DFT results

At the r2SCAN+rVV10 level, TaNbSe₃ (P2₁/m, #11) shows a spin polarisation of the current, negative for the minority spin of 0.00 %, a root-mean-square Fermi velocity of 3.11 10⁵ m/s, a lowest plasma frequency of any direction of 1.45 eV, a resistivity times mean free path of 43.0 10⁻¹⁶ Ω m², a resistivity times mean free path, along the best axis of 28.7 10⁻¹⁶ Ω m² and a resistivity times mean free path, along the worst axis of 72.3 10⁻¹⁶ Ω m².
According to r2SCAN, Sc₂OsZn (Fm3̄m, #225) has a spin polarisation of the current, negative for the minority spin of 0.00 %, a lowest plasma frequency of any direction of 4.55 eV, a highest plasma frequency of any direction of 4.55 eV, a resistivity times mean free path of 13.4 10⁻¹⁶ Ω m², a resistivity times mean free path, along the best axis of 13.4 10⁻¹⁶ Ω m² and a resistivity times mean free path, along the worst axis of 13.4 10⁻¹⁶ Ω m².
At the r2SCAN+rVV10 level, Sr2Au2Sn (P4/mbm) shows a spin polarisation of the current, negative for the minority spin of 0.00 %, a root-mean-square Fermi velocity of 7.48 10⁵ m/s, a lowest plasma frequency of any direction of 4.03 eV, a resistivity times mean free path of 19.7 10⁻¹⁶ Ω m², a resistivity times mean free path, along the best axis of 14.3 10⁻¹⁶ Ω m² and a resistivity times mean free path, along the worst axis of 24.4 10⁻¹⁶ Ω m².
At the r2SCAN level, Ti2Ge (P63/mmc) shows a spin polarisation of the current, negative for the minority spin of 0.00 %, a lowest plasma frequency of any direction of 0.58 eV, a highest plasma frequency of any direction of 0.77 eV, a resistivity times mean free path of 265.2 10⁻¹⁶ Ω m², a resistivity times mean free path, along the best axis of 203.8 10⁻¹⁶ Ω m² and a resistivity times mean free path, along the worst axis of 312.2 10⁻¹⁶ Ω m².
According to r2SCAN, ZrAuGa (P-6m2) has a spin polarisation of the current, negative for the minority spin of 0.00 %, a lowest plasma frequency of any direction of 1.92 eV, a highest plasma frequency of any direction of 2.42 eV, a resistivity times mean free path of 40.4 10⁻¹⁶ Ω m², a resistivity times mean free path, along the best axis of 37.2 10⁻¹⁶ Ω m² and a resistivity times mean free path, along the worst axis of 42.2 10⁻¹⁶ Ω m².
According to r2SCAN, Ta₂V₃Ge (P6₃/mmc, #194) has a spin polarisation of the current, negative for the minority spin of 0.00 %, a lowest plasma frequency of any direction of 2.84 eV, a highest plasma frequency of any direction of 3.66 eV, a resistivity times mean free path of 12.4 10⁻¹⁶ Ω m², a resistivity times mean free path, along the best axis of 9.4 10⁻¹⁶ Ω m² and a resistivity times mean free path, along the worst axis of 14.8 10⁻¹⁶ Ω m².
According to r2SCAN, YNiGa₄ (Cmcm, #63) has a spin polarisation of the current, negative for the minority spin of 0.00 %, a lowest plasma frequency of any direction of 3.59 eV, a highest plasma frequency of any direction of 5.45 eV, a resistivity times mean free path of 16.3 10⁻¹⁶ Ω m², a resistivity times mean free path, along the best axis of 13.2 10⁻¹⁶ Ω m² and a resistivity times mean free path, along the worst axis of 25.4 10⁻¹⁶ Ω m².
At the r2SCAN+rVV10 level, Nb4SiSb2 (I4/mcm) shows a spin polarisation of the current, negative for the minority spin of 0.00 %, a root-mean-square Fermi velocity of 3.41 10⁵ m/s, a lowest plasma frequency of any direction of 2.69 eV, a resistivity times mean free path of 18.9 10⁻¹⁶ Ω m², a resistivity times mean free path, along the best axis of 14.3 10⁻¹⁶ Ω m² and a resistivity times mean free path, along the worst axis of 22.6 10⁻¹⁶ Ω m².
According to r2SCAN, Pd₂AgAu (R3m, #160) has a spin polarisation of the current, negative for the minority spin of 0.00 %, a lowest plasma frequency of any direction of 4.62 eV, a highest plasma frequency of any direction of 5.85 eV, a resistivity times mean free path of 9.8 10⁻¹⁶ Ω m², a resistivity times mean free path, along the best axis of 8.0 10⁻¹⁶ Ω m² and a resistivity times mean free path, along the worst axis of 18.2 10⁻¹⁶ Ω m².
According to r2SCAN, V5Se4 (C2/m) has a spin polarisation of the current, negative for the minority spin of 0.00 %, a lowest plasma frequency of any direction of 0.11 eV, a highest plasma frequency of any direction of 0.38 eV, a resistivity times mean free path, along the best axis of 702.6 10⁻¹⁶ Ω m², a root-mean-square Fermi velocity of 1.73 10⁵ m/s and a plasma frequency along a of 0.12 eV.
At the r2SCAN level, HfTi2C (Cmmm) shows a spin polarisation of the current, negative for the minority spin of 0.00 %, a lowest plasma frequency of any direction of 3.08 eV, a highest plasma frequency of any direction of 4.19 eV, a resistivity times mean free path of 12.8 10⁻¹⁶ Ω m², a resistivity times mean free path, along the best axis of 11.1 10⁻¹⁶ Ω m² and a resistivity times mean free path, along the worst axis of 16.1 10⁻¹⁶ Ω m².
At the r2SCAN level, ZrPd₆Zn (P4/mmm, #123) shows a spin polarisation of the current, negative for the minority spin of 0.00 %, a lowest plasma frequency of any direction of 3.79 eV, a highest plasma frequency of any direction of 4.22 eV, a resistivity times mean free path of 15.7 10⁻¹⁶ Ω m², a resistivity times mean free path, along the best axis of 12.6 10⁻¹⁶ Ω m² and a resistivity times mean free path, along the worst axis of 17.9 10⁻¹⁶ Ω m².
According to r2SCAN+rVV10, NaPb4S5 (Immm) has a spin polarisation of the current, negative for the minority spin of 0.00 %, a root-mean-square Fermi velocity of 4.03 10⁵ m/s, a lowest plasma frequency of any direction of 1.54 eV, a resistivity times mean free path of 34.6 10⁻¹⁶ Ω m², a resistivity times mean free path, along the best axis of 17.8 10⁻¹⁶ Ω m² and a resistivity times mean free path, along the worst axis of 79.9 10⁻¹⁶ Ω m².
At the r2SCAN level, Ti6Al2C (P-3m1) shows a spin polarisation of the current, negative for the minority spin of 0.00 %, a lowest plasma frequency of any direction of 1.48 eV, a highest plasma frequency of any direction of 2.64 eV, a resistivity times mean free path of 25.2 10⁻¹⁶ Ω m², a resistivity times mean free path, along the best axis of 15.6 10⁻¹⁶ Ω m² and a resistivity times mean free path, along the worst axis of 36.5 10⁻¹⁶ Ω m².
According to r2SCAN, Pt2Si3 (P63/mmc) has a spin polarisation of the current, negative for the minority spin of 0.00 %, a lowest plasma frequency of any direction of 4.81 eV, a highest plasma frequency of any direction of 6.52 eV, a resistivity times mean free path of 13.5 10⁻¹⁶ Ω m², a resistivity times mean free path, along the best axis of 11.5 10⁻¹⁶ Ω m² and a resistivity times mean free path, along the worst axis of 20.6 10⁻¹⁶ Ω m².
According to r2SCAN, Co₅Ga (C2/m, #12) has a spin polarisation of the current, negative for the minority spin of 69 %, a lowest plasma frequency of any direction of 5.10 eV, a highest plasma frequency of any direction of 5.95 eV, a resistivity times mean free path of 9.2 10⁻¹⁶ Ω m², a resistivity times mean free path, along the best axis of 7.5 10⁻¹⁶ Ω m² and a resistivity times mean free path, along the worst axis of 11.7 10⁻¹⁶ Ω m².